Relaxed structures from a DFT study of these cases:
- Mo(CO)6 adsorbed on Si(100)-(2×1), with one NH2 and one H on each dimer, and every NH2 on the same side of the row
- the reaction Mo(CO)6 → MoC6O6(NH2)* (in which the surface's Si-N bond parts, with what it took from the surface in brackets) on Si(100)-(2×1), with one NH2 and one H on each dimer, and every NH2 on the same side of the row
- the reaction Mo(CO)6 → Mo(CO)5* + CO on Si(100)-(2×1), with one NH2 and one H on each dimer, and every NH2 on the same side of the row

They can include metastable forms and reference structures, such as a clean host or a free molecule. Learned potentials proposed many of the starting structures, and made any amorphous part.

A slab (C6H28MoN4O6Si56), relaxed in r2SCAN+rVV10 with the first 32 atoms held:
101
Lattice="10.8715 0 0 0 10.8715 0 0 0 32.5" pbc="T T F"
H 0.806 0.806 6.005
H 6.239 0.804 6
H 1.912 1.912 6.005
H 7.35 1.914 6
H 3.524 3.524 6.005
H 8.957 3.522 6
H 4.63 4.63 6.005
H 10.068 4.632 6
H 0.804 6.239 6
H 6.242 6.242 6.005
H 7.348 7.348 6.005
H 1.914 7.35 6
H 3.522 8.957 6
H 8.959 8.959 6.005
H 4.632 10.068 6
H 10.066 10.066 6.005
Si 0 0 6.928
Si 5.436 0 6.928
Si 2.718 2.718 6.928
Si 8.154 2.718 6.928
Si 0 5.436 6.928
Si 5.436 5.436 6.928
Si 2.718 8.154 6.928
Si 8.154 8.154 6.928
Si 4.077 1.359 8.287
Si 9.513 1.359 8.287
Si 1.359 4.077 8.287
Si 6.795 4.077 8.287
Si 4.077 6.795 8.287
Si 9.513 6.795 8.287
Si 1.359 9.513 8.287
Si 6.795 9.513 8.287
Si 8.132 0.023 9.642
Si 5.455 2.697 9.646
Si 10.85 2.743 9.644
Si 8.177 5.416 9.641
Si 2.696 5.457 9.646
Si 0.025 8.129 9.644
Si 5.41 8.176 9.643
Si 2.739 10.851 9.643
Si 1.36 1.362 10.921
Si 4.073 4.077 10.931
Si 6.796 6.798 10.917
Si 9.512 9.509 10.916
Si 6.794 1.358 11.077
Si 9.518 4.086 11.079
Si 1.362 6.792 11.085
Si 4.07 9.51 11.079
Si 5.449 5.431 12.24
Si 8.155 8.153 12.237
Si 0.005 10.864 12.23
Si 2.717 2.713 12.254
Si 8.164 2.719 12.464
Si 0.006 5.44 12.491
Si 2.72 8.144 12.489
Si 5.438 10.858 12.468
Si 9.598 1.295 13.7
Si 4.007 1.404 13.721
Si 6.745 4.145 13.72
Si 4.194 6.742 13.736
Si 9.438 6.871 13.731
Si 6.871 9.446 13.72
Si 1.281 9.586 13.734
Si 1.419 3.994 13.753
Si 2.205 0.509 14.944
Si 4.964 3.186 14.919
Si 3.278 4.896 14.889
Si 10.314 8.698 14.933
Si 0.47 2.217 14.992
Si 7.666 5.926 14.954
Si 5.998 7.663 14.997
Si 8.639 10.424 14.954
H 2.098 7.274 15.549
H 2.591 0.112 16.336
H 5.3 2.854 16.337
H 8.044 5.55 16.348
H 10.631 8.356 16.353
N 10.747 2.67 16.544
O 2.983 5.199 16.547
N 8.362 0.079 16.588
N 2.257 7.312 16.552
N 5.788 8.153 16.641
H 7.793 0.908 16.71
H 5.217 8.957 16.86
H 10.167 1.984 17.014
H 1.988 8.159 17.023
H 0.504 3.1 17.21
H 8.062 10.246 17.25
C 2.694 6.28 17.263
H 5.671 7.446 17.355
O 5.856 5.099 18.779
C 4.823 5.512 19.065
O 4.071 9.24 19.221
O 1.774 3.311 19.26
C 3.68 8.164 19.338
C 2.207 4.367 19.372
Mo 2.965 6.264 19.44
C 1.074 7.019 19.648
O 0.016 7.454 19.713
C 3.247 6.189 21.457
O 3.413 6.145 22.59
